Calculated properties

| Compound | Space group | Case | Functional | out-of-plane strain normal to (11-20) [%] |
|---|---|---|---|---|
| AuZn4Zr | P6/mmm | +1.6% equibiaxial strain in (11-20) | r2SCAN | -1.176 |
| ordered ZnS0.5Te0.5 | P3m1 | +2.4% equibiaxial strain in (11-20) | HSE06 | -1.629 |
| ordered Mg0.4Zn0.6S0.2Te0.8 | R3m | +1% equibiaxial strain in (11-20) | r2SCAN | -0.709 |
| C4PtSi4Sn | P3m1 | +1.5% equibiaxial strain in (11-20) | r2SCAN | -0.790 |
| 4H-Ge | P63/mmc | +2.4% biaxial strain in the (11-20) plane | r2SCAN | -0.811 |
| hexagonal GaP | - | -0.75% equibiaxial strain in (11-20) | r2SCAN | 0.411 |
| GaIn2NSb2 | P3m1 | +1.5% equibiaxial strain in (11-20) | r2SCAN | -1.395 |
| BaTa2O6 | P-31m | -1.5% biaxial strain in the (11-20) plane | r2SCAN | 1.266 |
| ε-Fe | - | +1.5% equibiaxial strain in (11-20) | r2SCAN | -0.858 |
| wurtzite BeS | - | +1.5% equibiaxial strain in (11-20) | r2SCAN | -0.661 |
| ordered Cd0.4Zn0.6Se0.6Te0.4 | R3m | +0.5% equibiaxial strain in (11-20) | r2SCAN | -0.416 |
| ordered Cd0.8Zn0.2S0.2Te0.8 | R3m | -0.5% equibiaxial strain in (11-20) | HSE06 | 0.440 |
| SrNiAuCd | R3m | +4.5% biaxial strain in the (11-20) plane | r2SCAN | -3.828 |
| AgInSe2 | R-3m | +0.75% biaxial strain in the (11-20) plane | r2SCAN | -0.607 |
| InKO2 | P6_3/mmc | +2% equibiaxial strain in (11-20) | r2SCAN | -1.151 |
| GeSe3Sn2 | P3m1 | +1.6% equibiaxial strain in (11-20) | PBEsol | -0.950 |
| Ag5Sr | P6/mmm | -1.5% equibiaxial strain in (11-20) | r2SCAN | 1.881 |
| Ta2TiSi2C5 | P3m1 | -4.5% biaxial strain in the (11-20) plane | r2SCAN | 4.783 |
| ordered In0.4Ga0.6P0.6As0.4 | R3m | +1% equibiaxial strain in (11-20) | r2SCAN | -0.569 |
| Ni2Pt7 | P-31m | +0.8% equibiaxial strain in (11-20) | r2SCAN | -0.760 |
| HSY | P-6m2 | +1.6% equibiaxial strain in (11-20) | r2SCAN | -0.690 |
| Al3Ga2InSb6 | P3m1 | +1% equibiaxial strain in (11-20) | r2SCAN | -0.561 |
| AlSiCN | P3m1 | +1.5% biaxial strain in the (11-20) plane | r2SCAN | -0.571 |
| HfNbC2 | R-3m | +1% biaxial strain in the (11-20) plane | r2SCAN | -0.521 |
| AlF6LiRb2 | P-3m1 | -1% equibiaxial strain in (11-20) | HSE06 | 0.437 |
| ordered PbS0.8Te0.2 | R-3m | -1% equibiaxial strain in (11-20) | HSE06 | 0.754 |
| hexagonal GeMn3 | P6_3/mmc | +1.2% equibiaxial strain in (11-20) | r2SCAN | -0.336 |
| 2H-CSi | P6_3mc | -0.75% equibiaxial strain in (11-20) | r2SCAN | 0.227 |
| H6Mg2Sr | P-31m | -2.25% equibiaxial strain in (11-20) | HSE06 | 1.641 |
| CuGaMn | P6_3/mmc | +1.6% equibiaxial strain in (11-20) | r2SCAN | -0.930 |
| LaMgNi2P2 | P-3m1 | -1.5% equibiaxial strain in (11-20) | r2SCAN | 1.062 |
| CuLaPdZn | R3m | -3.6% equibiaxial strain in (11-20) | r2SCAN | 3.373 |